Q: What does r²SCAN+D3(BJ)-ATM give for RbCsGeBr4 [I4mm, no. 107] (-2% biaxial strain in the (110) plane)?
A: The lowest zone-center optical phonon frequency (negative if imaginary) is -35.37 1/cm.

Task: estimate the DFT (PBEsol) result for Cu2ZnAu6 [P-1, no. 2].
Answer: DOS near E_F (about ±0.4 eV) 0.293 states/eV per atom and highest Γ-point phonon frequency of the simulation cell 193.0 1/cm

Q: What does LDA+SOC give for MgTiRuIr [F-43m]?
A: The theoretical VBM–CBM gap is 0.00 eV.

Q: What does PET-OMat-S (machine-learned potential) give for NaHTe [P21/m, no. 11]?
A: The lowest zone-center optical phonon frequency (negative if imaginary) is -125.6 1/cm.

Task: estimate the PET-OMat-S (machine-learned potential) result for PbBeZn2S4 [P3m1].
Answer: formation enthalpy -0.66 eV atom⁻¹

Q: What does MACE-MPA-0 (machine-learned potential) give for ZnMg3Se4 [R-3m, no. 166]?
A: The lowest zone-center optical phonon frequency (negative if imaginary) is 50.59 1/cm.

Task: estimate the DFT (PBEsol) result for mercury(II) telluride [F-43m, no. 216].
Answer: polycrystalline longitudinal sound velocity 2.781 km/s, transverse acoustic velocity v_T in polycrystalline form 1.346 km/s and Debye temperature derived from elastic moduli 138.2 K
Measurements on HgTe (F-43m) find a longitudinal speed of sound of 2.76 km/s (298 K) and a Debye temperature of 147 K.

Task: estimate the HSE06 hybrid DFT result for AlMg3Ba2 [R-3m, no. 166].
Answer: formation enthalpy -0.11 eV atom⁻¹

Task: estimate the r2SCAN meta-GGA result for Ta8Si3C [P422].
Answer: a-axis lattice constant 6.023 Å, c lattice constant 5.047 Å, mass per unit volume 14.00 g cm⁻³ and mean nearest-neighbor separation 2.505 Å

Q: What does DFT (PBEsol) give for VAu3Se4 [P-43m, no. 215]?
A: The atomic volume is 26.3 Å³/atom.

Q: What does DFT-LDA give for GaCsGeSeS3 [P1, no. 1] (remark: doubtful: it includes the strain energy of another functional's geometry)?
A: The formation enthalpy is -0.72 eV atom⁻¹.

Task: estimate the DFT (PBEsol) result for BiCsF4 [P4/mmm, no. 123].
Answer: bulk modulus 59 GPa

Task: estimate the DFT (PBEsol) result for CuV3 [Cmmm, no. 65].
Answer: atomic volume 12.5 Å³/atom

Task: estimate the MACE-MPA-0 (machine-learned potential) result for SnCdGeO4 [Pmc21, no. 26] (remark: doubtful: it relaxed to a cell whose proportions differ from the given one's by over 8%).
Answer: Hill shear modulus 33.33 GPa, E_Hill 87.47 GPa, Poisson's ratio (Hill) 0.312, polycrystalline longitudinal sound velocity 4.372 km/s, transverse acoustic velocity v_T in polycrystalline form 2.285 km/s and Debye temperature derived from elastic moduli 318.3 K

Q: What does PET-MAD-S 1.6 (machine-learned potential) give for Cd6SnS3Te4 [Imm2, no. 44]?
A: The atomic volume is 26.6 Å³/atom.

Task: estimate the HSE06 hybrid DFT result for InCu5P [P4/mmm, no. 123] (remark: doubtful: it includes the strain energy of another functional's geometry).
Answer: formation enthalpy -0.06 eV atom⁻¹